Computed values

r2SCAN predicts that a Zn atom (bonded to 4 O; 3.24 Å from the defect) at interstitial H (charge -1; as a hydroxyl; nearest metals Zn at 2.4 Å, Zn at 2.5 Å, Ga at 2.5 Å, Zn at 2.9 Å and Zn at 3.1 Å) in a-InGaZnO4 cooled at a rate of 270 × 10¹² K/s (remark: such values missed their lab check; a learned potential made the glass; metals trap two of the electrons, and in HSE06 such forms are almost never as stable as charge +1) has a ⁶⁷Zn NQCC (C_Q) of 17.6 MHz and a η (EFG) of 0.61.